Computed values

trigonal NbW3SSe7 (#156)
functional: GFN1-xTB (tight binding)
volume: 18.3 Å³/atom

ScLu5N6 (C2/m)
functional: hybrid DFT (HSE06)
remark: doubtful: it includes the strain energy of another functional's geometry
formation energy: -1.90 eV/atom

orthorhombic MgZn4S4Te (#44)
functional: PET-OMat-S (machine-learned potential)
formation energy: -0.81 eV/atom

hexagonal Hf3Ti3CoSeS (#174), +0.8% biaxial strain in the (0001) plane
functional: PBEsol+DMFT
calculated band gap: 0.00 eV

monoclinic LaPtAl (#12)
functional: DFT (r2SCAN)
formation energy: -1.04 eV/atom

Cd3Pb2Se5 (Imm2)
functional: hybrid DFT (HSE06)
calculated smallest direct gap: 2.383 eV

monoclinic NbPt2Se4Te2 (#8), +1% uniaxial strain along [010], other dimensions held
functional: r2SCAN+rVV10
calculated band gap: 0.00 eV

tetragonal AlRuNi2C (#123)
functional: MACE-MPA-0 (machine-learned potential)
volume: 11.4 Å³/atom

orthorhombic Co3Pt2PdNi2 (#47), +2.4% uniaxial strain along [001], other dimensions held
functional: DFT (PBEsol)
reflectance at 589 nm: 71.60 %
refractive index at 589 nm: 2.490
extinction coefficient at 589 nm: 4.785
refractive index at 193 nm: 1.212
extinction coefficient at 193 nm: 1.655

triclinic C10H12N2O8Te2 (#2)
functional: rVV10
remark: doubtful
electron effective mass: 3.08 m_e

tetragonal Ba2Mg2AsSbF2 (#99)
functional: PET-MAD-S 1.6 (machine-learned potential)
bulk modulus: 45 GPa

NiAs-type ScTe (#194), -1.5% biaxial strain in the (10-10) plane
functional: LAK
density of states within about 0.2 eV of the Fermi level: 0.794 states/eV per atom
energy relative to the unstrained cell: 4.751 meV/atom
mean in-plane stress, positive in tension: -1.594 GPa

rhombohedral FrCrS2 (#166)
functional: hybrid DFT (HSE06)
magnetic moment: 0.75 μB/atom

rhombohedral Mn2PdNiSb2 (#160), +2% biaxial strain in the (0001) plane, other dimensions held
functional: DFT (r2SCAN)
magnetic moment: 1.38 μB/atom

monoclinic In2Al6N4Sb3As (#8), on the lattice of Ga2Al6N4Sb3As
functional: DFT (r2SCAN)
density of states within about 0.4 eV of the Fermi level: 0.259 states/eV per atom

monoclinic Co2InBi2 (#11)
functional: PET-OMat-S (machine-learned potential)
remark: without LO-TO splitting
highest zone-center phonon: 203 cm-1